Simulation summary

LAK on r2SCAN geometries gives a Zn atom (bonded to 6 O; 2.59 Å from the defect) at interstitial H (charge +1; as a hydroxyl; nearest metals Ga at 2.6 Å, In at 2.6 Å, Zn at 2.6 Å, Zn at 2.9 Å and Ga at 3.2 Å) in amorphous InGaZnO4 (remark: such values missed their lab check; a learned potential made the glass; includes a lasting rearrangement of the glass) a quadrupole coupling C_Q of ⁶⁷Zn of -14.5 MHz.
r2SCAN ΔSCF on r2SCAN+rVV10 geometries predicts that a C atom (bonded to H and 2 C, and to Si of the surface; one of 3 alike) of intact adsorbed benzene on bare NiSi (010) substrate (Pnma axes, b < a, c) (coverage 0.89 per nm²) (remark: its lab check passed, but had no case like this; the thin slab distorts; the surface is metastable, as it has a lower form) has a core-level C 1s binding energy (from the Fermi level, calibrated to one measured line) of 284.57 eV.
r2SCAN+rVV10 gives a bilayer of α-In2Se3-type Ga2S3 (fourfold side up) on α-In2Se3-type Ga2S3 (fourfold side down) with its upper layer shifted 5/12 of the cell's long diagonal from AbBcA AcBbA stacking (sites lettered from the bottom, anions in capitals, AbBcA BaCcB is at 1/3) (remark: not checked against measurements) an energy relative to AbBcA BaCcB stacking of 8.08 meV per unit cell, an interlayer spacing between the facing atomic planes of 3.206 Å and an electrostatic potential step (vacuum above minus below) of 18.0 mV.
HSE06 hybrid DFT predicts that a carbon interstitial defect (C_i) in wurtzite CdS (with the pure elements as reservoirs) (remark: a lower state may be missing; not checked against measurements) has a formation energy with Fermi level in mid gap of 4.95 eV, a most stable charge with Fermi level in mid gap of 1 e, a formation energy with Fermi level at valence band top (charge +4) of 2.13 eV, a formation energy with Fermi level at valence band top (charge +3) of 2.29 eV, a formation energy with Fermi level at valence band top (charge +1) of 3.83 eV and a formation energy with Fermi level at valence band top (charge 0) of 5.30 eV.
r2SCAN+rVV10 gives one Co atom on free-standing pristine graphene, at 2% biaxial tension (where it lands) a Bader charge of Co of 0.35 e and a shortest Co-C distance of 2.24 Å.
r2SCAN-D4//ωB97X-D3(BJ) predicts that the gas-phase electron-impact dissociative ionization e + TaBr5 → TaBr4⁺ + Br + 2e (remark: not checked against measurements) has a thermochemical threshold energy at 0 K of 9.76 eV.
r2SCAN+rVV10 gives Ca-doped monoclinic ZrO2 (P21/c) with 3.12% of cation sites doped, charge-compensating O vacancies on 1.56% of O sites and uncompensated O vacancies on a further 3.12% (stress-free, one quasi-random Zr31CaO61 cell) (remark: not checked against measurements; only r2SCAN+rVV10 found the lowest electronic state) a shortest edge of the pseudocubic cell of 5.131 Å, a middle edge of the pseudocubic cell of 5.229 Å and a longest edge of the pseudocubic cell of 5.288 Å.
r2SCAN + transition-state theory with a kT/h prefactor gives near-interface regular oxygen atom, a-Al2O3 on a-In3GaZn2O8 (2.0 Å into the amorphous Al2O3 from interface 1, total charge +1, reaction: O-H → H on another O, sought towards the channel's middle) (remark: one path at one site in one model; not checked against measurements) a log10 of the zero-point-corrected forward rate per second (at 125 °C) of -7.9, a log10 of the zero-point-corrected forward rate per second (at 400 °C) of 0.8, a log10 of the zero-point-corrected reverse rate per second (at 125 °C) of 1.7 and a log10 of the zero-point-corrected reverse rate per second (at 400 °C) of 6.5.
r2SCAN meta-GGA gives Au at the coincidence boundary between Cu (111) and Ru (0001) (one solute atom per 0.72 nm², matched at 13:12 surface cells, rotated by 16.1°, Ru strained by -2.7% and -2.7%) (remark: not checked against measurements; an idealized interface, with no sites tried inside the Ru; the conductor would break within itself first) a free-surface segregation energy from a substitutional site in bulk Cu (negative if bound) (solute on the Cu fracture surface) of -0.63 eV.
RPBE//r2SCAN+rVV10 predicts that the reaction Hf* + 2 BBr3(g) → [2 B in Hf's place, with 2 Br adsorbed]* + HfBr4(g) at a top Hf atom (originally bonded to 6 O) on bare (-111) surface of monoclinic HfO2 (1.31 nm² cell) (remark: not checked against measurements) has a reaction energy of the conversion of -3.78 eV.
r2SCAN ΔSCF on r2SCAN+rVV10 geometries gives a C atom (bonded to 2 O and C) of intact adsorbed acetic acid on dried amorphous SiO2, with strained, exposed Si and 1.4 free OH per nm² (coverage 0.69 per nm²) (remark: its lab check passed, but had no case like this; one small patch, and a learned potential made the glass; the surface is metastable, as it has a lower form; at best metastable, as a reacted form is lower; less sure, as electrons probably drifted into a level that the hole pulls down) a core-level C 1s binding energy (from the vacuum level of the adsorbate-free surface, calibrated to one measured line) of 296.24 eV.
rev-vdW-DF2 predicts that Ru(acac)2(CO)2 adsorbed on Ru(0001) precovered with 12.6 Si per nm² (1.59 nm² cell, acac: acetylacetonate) (remark: this method missed its lab check on clean surfaces; the surface itself rearranges; an adsorbed state may be short-lived; the layer has a lower arrangement that the search missed; the search may have missed a lower arrangement of the layer) has an adsorption energy (negative if bound) of -0.73 eV.